{"formula": "Rh2IrInB", "sg": "P4/mmm, No. 123", "xc": "DFT (r2SCAN)", "rhodium 4d occupation number per atom": 8.3, "centroid of the occupied Rh 4d PDOS (EF = 0) [eV]": -2.75, "iridium 5d occupation number per atom": 8.0, "centroid of the occupied Ir 5d PDOS (EF = 0) [eV]": -3.03, "indium 5s occupation number per atom": 1.1, "centroid of the occupied In 5s PDOS (EF = 0) [eV]": -6.56}
{"formula": "ordered Ta2Se0.5S0.5", "sg": "P4mm, No. 99", "xc": "r²SCAN+rVV10", "remark": "metallic, and in good metals electrons carry most of the heat", "ratio of bulk modulus to shear modulus": 1.55, "vl [km s⁻¹]": 3.65, "shear sound velocity [km s⁻¹]": 2.15, "mean acoustic wave velocity [km s⁻¹]": 2.38, "θ_Debye [K]": 271, "minimum lattice contribution to the thermal conductivity [W/(m·K)]": 0.65}
{"formula": "BaLa2Ta2N6", "sg": "I4/mmm, No. 139", "xc": "DFT (r2SCAN)", "wavelength of the dip in reflectivity [nm]": 630, "minimum reflectance of the dip [%]": 27}
{"formula": "KU2(PO4)3", "sg": "R-3c, No. 167", "xc": "r²SCAN+U", "U magnetic moment [μB]": 1.69}
{"formula": "PdPt2Cu", "sg": "Imma, No. 74", "xc": "DFT (r2SCAN)", "real part of the dielectric constant at a wavelength of 633 nm": -18, "imaginary dielectric function ε2(633 nm)": 18}
{"formula": "ordered HfIn0.5Al0.5", "sg": "P4/mmm, No. 123", "xc": "DFT (r2SCAN)", "reflectivity (450 nm) [%]": 48, "reflectivity (550 nm) [%]": 47, "reflectivity (633 nm) [%]": 49, "reflectivity (650 nm) [%]": 50}
{"formula": "CsLiTeBr6", "sg": "P312", "xc": "r²SCAN+rVV10", "computed direct gap Eg^dir [eV]": 2.90, "computed band gap in the presence of spin-orbit coupling [eV]": 2.49}
{"formula": "C16H12F3NO4S", "sg": "P-1, No. 2", "xc": "r²SCAN+rVV10", "E_form [eV/atom]": -0.39}
{"formula": "Pt6InSb", "sg": "P4/mmm, No. 123", "xc": "DFT (r2SCAN)", "unscreened free-electron (Drude) plasma energy [eV]": 2.36, "lowest of the three principal unscreened plasma energies [eV]": 2.30, "lowest plasmon energy [eV]": 22.35, "percentage of solar radiation absorbed by an opaque slab [%]": 41, "visible light transmission (VLT) through a 10 nm film [%]": 11, "width of the photon-energy range with hyperbolic dispersion [eV]": 0.00}
{"formula": "EuPdPb2", "sg": "Cmcm, No. 63", "xc": "DFT (r2SCAN)", "⟨V_Bader⟩(Eu) [Å^3]": 22.1, "⟨V_Bader⟩(Pd) [Å^3]": 23.0, "⟨V_Bader⟩(Pb) [Å^3]": 29.4}
{"formula": "CrPd9Cu2", "sg": "P4/mmm, No. 123", "xc": "DFT (r2SCAN)", "⟨V_Bader⟩(Cr) [Å^3]": 10.5, "⟨V_Bader⟩(Pd) [Å^3]": 15.5, "⟨V_Bader⟩(Cu) [Å^3]": 11.2}
{"formula": "C10H21NO7Zn", "sg": "P-1, No. 2", "xc": "r²SCAN+rVV10", "electron density-of-states effective mass [m₀]": 8.7, "conduction band effective density of states Nc at room temperature [cm^-3]": 6.4e+20, "energy separation to the next conduction band [eV]": 0.04, "effective mass of holes [m₀]": 13, "mh* (DOS) [m₀]": 9.5, "300 K effective density of valence-band states NV [cm^-3]": 7.3e+20}